Compound  Space group  System  Functional  Remark  Highest zone-center phonon [cm⁻¹]
tetragonal Fe2NiAl3  #123  -  PET-OMat-S (machine-learned potential)  without LO-TO splitting  346
C13H16Ru  P-1  at 8 GPa  HSE06+D3(BJ)  without LO-TO splitting  3313
CaLaYCu6  P6/mmm  -  DFT-PBEsol  without LO-TO splitting  233
tetragonal MgZnO2  #122  -  DFT-PBEsol  without LO-TO splitting  546
hexagonal Hf6GaAl  #187  -  MACE-MPA-0 (machine-learned potential)  without LO-TO splitting  219
cubic YAgCuPb  #216  -  DFT-PBEsol  without LO-TO splitting  154
rhombohedral GdCuAl4Ge2  #166  -  DFT-PBEsol  without LO-TO splitting  309
Ru3Mo4  I4/mmm  -  DFT-PBEsol  without LO-TO splitting  228
TaFe4Hg  F-43m  -  MACE-MPA-0 (machine-learned potential)  without LO-TO splitting  256
trigonal TiNbNi2Zn2  #164  -  SevenNet-l3i5 (machine-learned potential)  without LO-TO splitting  240
monoclinic C6HF2N3O6  #5  -  rVV10  without LO-TO splitting  3145
hexagonal SrSi4O9  #188  -  DFT-PBEsol  without LO-TO splitting  1146
orthorhombic Zr3Pd4Si4  #71  -  MACE-MPA-0 (machine-learned potential)  without LO-TO splitting  385
MgPt4Ag  F-43m  -  PET-OMat-S (machine-learned potential)  without LO-TO splitting  254
rhombohedral Ta2ZnC  #166  -  PET-OMAD-S (machine-learned potential)  without LO-TO splitting  698
Ga4AlInN6  Cmmm  -  PET-OMat-S (machine-learned potential)  without LO-TO splitting  658
tetragonal Na2NbBr4I2  #139  -  PET-OMat-S (machine-learned potential)  without LO-TO splitting  238
MoCr2InB4  Pmmm  -  PET-OMat-S (machine-learned potential)  without LO-TO splitting  852
Co4Fe3Pd  P-6m2  -  MACE-MPA-0 (machine-learned potential)  without LO-TO splitting  239
tetragonal V4Re  #87  -  PET-OMat-S (machine-learned potential)  without LO-TO splitting  297
tetragonal LaNiRuIn2  #129  -  PET-OMat-S (machine-learned potential)  without LO-TO splitting  219
orthorhombic MgLuCu2  #38  -  DFT-PBEsol  without LO-TO splitting  231
Ta4C5  I4/m  -  SevenNet-l3i5 (machine-learned potential)  without LO-TO splitting  689
monoclinic TeAsBr  #11  -  rev-vdW-DF2  without LO-TO splitting  219